r²SCAN+rVV10 predicts that a nonpolar o-phase (Pbcn) Hf<sub>0.5</sub>Zr<sub>0.5</sub>O<sub>2</sub> (100) film with 8 layers of metal ions and vacuum on both sides (Miller indices referred to a 4.9 × 5.7 × 5.2 Å cell, alternating Hf and Zr planes, clean surface) (remark: not checked against measurements) has a mean bond length in cation plane 1 from each surface, averaged over both sides of 2.018 Å, a mean bond length in cation plane 2 from each surface, averaged over both sides of 2.090 Å, a mean bond length in cation plane 3 from each surface, averaged over both sides of 2.089 Å and a mean bond length in cation plane 4 from each surface, averaged over both sides of 2.089 Å.

r²SCAN+rVV10 predicts that an m-ZrO<sub>2</sub> (001) slab in vacuum (P21/c, 8 cation layers) (clean surface) (remark: not checked against measurements) has a mean bond length in cation plane 1 from each surface, averaged over both sides of 2.068 Å, a mean bond length in cation plane 2 from each surface, averaged over both sides of 2.131 Å, a mean bond length in cation plane 3 from each surface, averaged over both sides of 2.139 Å and a mean bond length in cation plane 4 from each surface, averaged over both sides of 2.141 Å.

r²SCAN+rVV10 predicts that a substrate-free HfO<sub>2</sub> film with a thickness of 8 cation layers, cut parallel to the (110) plane of the polar Pca21 crystal (polar axis [001], NH<sub>3</sub>-covered surfaces (1 NH<sub>3</sub>/36 Å² each)) (remark: not checked against measurements) has a mean bond length in cation plane 1 from each surface, averaged over both sides of 2.091 Å, a mean bond length in cation plane 2 from each surface, averaged over both sides of 2.127 Å, a mean bond length in cation plane 3 from each surface, averaged over both sides of 2.125 Å and a mean bond length in cation plane 4 from each surface, averaged over both sides of 2.130 Å.

r²SCAN+rVV10 gives a free-standing brookite TiO<sub>2</sub>(001) slab with 6 cation layers (orientation given for a 9.2 × 5.4 × 5.1 Å bulk cell, top and bottom each with 1 × (O exchanged for 2 F) per 50 Å²) (remark: not checked against measurements) a mean bond length in cation plane 1 from each surface, averaged over both sides of 1.875 Å, a mean bond length in cation plane 2 from each surface, averaged over both sides of 1.936 Å and a mean bond length in cation plane 3 from each surface, averaged over both sides of 1.942 Å.